Cs$_{2}$PdTe$_{2}$ [Immm, orthorhombic], (010) surface, t$_{film}$ = 16.4 Å by HSEsol+SOC => calculated E$_{g}$^dir 1.401 eV
ordered In$_{0.5}$Ga$_{0.5}$As$_{0.5}$Sb$_{0.5}$ [Cm, monoclinic], (010) surface, t$_{film}$ = 8.6 Å by HSE => calculated E$_{g}$^dir 1.547 eV
MgPb2SSe2 [Imm2], (010) surface, 5.9 Å film by HSE => calculated E$_{g}$^dir 2.198 eV
YSO [Cmce, orthorhombic], (110) surface, t$_{film}$ = 5.1 Å by SCAN+rVV10 => calculated E$_{g}$^dir 2.640 eV
MoSeTe [Pnnm, orthorhombic], sheet, layer count 3 by HSEsol => calculated E$_{g}$^dir 1.499 eV
Ga5PSb4 [Imm2] by sX-LDA => calculated E$_{g}$^dir 0.348 eV
Ga$_{4}$AlN$_{2}$P$_{3}$, (11-20) film, thickness ≈ 7 Å, indices referred to the ordered cell by HSE => calculated E$_{g}$^dir 2.002 eV
Hg$_{2}$SiTe$_{4}$ [I$\bar{4}$2m, tetragonal], (101) surface, t$_{film}$ = 5.6 Å by TM => calculated E$_{g}$^dir 1.738 eV
HgZnTe2 [Pna21] by HSE => calculated E$_{g}$^dir 0.998 eV
MgHg3SeTe3 [R3m], (11-20) surface, 6.8 Å film by HISS => calculated E$_{g}$^dir 1.938 eV
Cs$_{2}$TlSb [Imm2, orthorhombic], (100) surface, t$_{film}$ = 9.2 Å by GGA-PBEsol => calculated E$_{g}$^dir 0.771 eV
CoAsO$_{4}$ [C2/m, monoclinic], sheet, layer count 4 by HSE06+D3 => calculated E$_{g}$^dir 4.466 eV